Computed values

## CH$_2$CH$_2$OH on Ru(0001)
rev-vdW-DF2 results
q$_{Bader}$(ads): -0.25 e
work function change upon adsorption at one adsorbate per 1.02 nm²: -0.92 eV
highest harmonic wavenumber of the adsorbate: 3581 cm-1

## isolated Si⁰–Hf⁰ atom pair, lowest-lying electronic state obtained
scalar-relativistic r²SCAN results
HOMO energy at 0.6 Å: -4.95 eV
HOMO energy at 0.7 Å: -4.95 eV
HOMO energy at 0.8 Å: -3.83 eV
HOMO energy at 0.9 Å: -4.16 eV
HOMO energy at 1 Å: -3.64 eV
HOMO energy at 1.1 Å: -4.01 eV

## indium gallium zinc oxide (ZnInGaO$_4$) (R3m), Ir$_\text{Ga}$
r2SCAN results
remark: the spin is unsure
number of unpaired electrons (q = +3): 3
number of unpaired electrons (q = +2): 4
number of unpaired electrons (q = +1): 3
number of unpaired electrons (q = 0): 2
number of unpaired electrons (q = -1): 1
Ir local moment for q = +3 (PAW sphere): 1.39 μB

## zinc-blende cadmium sulfide, B$_\text{i}$
r²SCAN with HSE06 band edges results
remark: a lower state may be missing
highest thermodynamically stable charge state: 3 e
lowest stable defect charge state: 0.00 e